Simulation summary

When a Se1 Te2 Zn3(010) slab [Cc, no. 9] (6.3 Å film) is calculated with r²SCAN+D4, the E_vac − E_VBM is 5.5 eV.
We ran GGA-PBEsol on a Li1 Se2 Tl1(110) slab [I-42d, no. 122] (6.3 Å film) and found that its E_vac − E_VBM is 5.7 eV.
When a S2 Sn1 Sr1(010) slab [Cm, no. 8] (5.9 Å film) is calculated with HSE, the E_vac − E_VBM is 4.1 eV.
We ran HSE on the (100) surface of Cs4TeHI [I4mm] (14.1 Å film) and found that its E_vac − E_VBM is 3.0 eV.
We ran rVV10 on the (001) surface of PbPo [Fm-3m] (13.1 Å film) and found that its E_vac − E_VBM is 4.6 eV.
When the neutral point defect Te_Se (next to 3 Sb) in a sheet of Bi1 Sb1 Se1 Te2 (20-atom cell) is calculated with PBE0@PBE (remark: doubtful), the E_vac − E_VBM is 5.7 eV.
We ran BLYP on the neutral point defect Si_Se in a sheet of Se1 Si2 (24-atom cell) and found that its E_vac − E_VBM is 4.7 eV.
We ran HSE on an As1 Li1 S1 Se1(010) slab [Cm, no. 8] (13.2 Å film) and found that its E_vac − E_VBM is 5.5 eV.
When a double perovskite Sr2CuOsO6(100) slab (10.7 Å film) is calculated with r²SCAN+D3(BJ)-ATM, the E_vac − E_VBM is 4.8 eV.
When an Au1 Cs1 Se3(001) slab [C2/c, no. 15] (3.5 Å film) is calculated with GGA-PBEsol, the E_vac − E_VBM is 5.0 eV.
We ran N12-SX on a NaCl-type RaO(110) slab (16.0 Å film) and found that its E_vac − E_VBM is 2.9 eV.
We ran HISS on an Al2 N1 P1(110) slab [Pmc21, no. 26] (15.1 Å film) and found that its E_vac − E_VBM is 6.0 eV.
When a Pb5 Se2 Te3(100) slab [I4/mmm, no. 139] (8.9 Å film) is calculated with r²SCAN, the E_vac − E_VBM is 4.8 eV.
We ran r²SCAN on the (110) surface of CdSn4Te5 [I4/mmm] (9.4 Å film) and found that its E_vac − E_VBM is 4.1 eV.
We ran HISS on an Al4 As1 In1 P4(11-20) slab [R3m, no. 160] (7.9 Å film) and found that its E_vac − E_VBM is 6.4 eV.
When the (100) surface of PbSbO2I [Cmcm] (8.6 Å film) is calculated with BEEF-vdW, the E_vac − E_VBM is 6.0 eV.
When an O6 Sn1 Ta2(110) slab [C2/m, no. 12] (10.6 Å film) is calculated with HSE, the E_vac − E_VBM is 7.8 eV.
When the (010) surface of Ag2CdGeSe3Te [Cm] (8.4 Å film) is calculated with DFT-LDA, the E_vac − E_VBM is 5.7 eV.
We ran DFT-LDA on a Ga1 N6 Sc5(010) slab [C2/m, no. 12] (9.4 Å film) and found that its E_vac − E_VBM is 3.9 eV.
When the (001) surface of DyAgTe2 [P-421m] (4.7 Å film) is calculated with LDA+U, the E_vac − E_VBM is 6.0 eV.
When a Ga1 S2 Sb1 Te1(010) slab [Cc, no. 9] (13.9 Å film) is calculated with r²SCAN, the E_vac − E_VBM is 5.4 eV.
When a double perovskite Cs2AgAuCl6(100) slab [I4/mmm, no. 139] (7.2 Å film) is calculated with HISS+SOC, the E_vac − E_VBM is 7.5 eV.
When a Cd1 S5 Zn4(100) slab [Imm2, no. 44] (5.8 Å film) is calculated with r²SCAN+D3(BJ), the E_vac − E_VBM is 6.2 eV.
When a 2D sheet of Cu1 Se1 Tl1 [P4/nmm, no. 129] (2 layers) is calculated with HSE, the E_vac − E_VBM is 3.2 eV.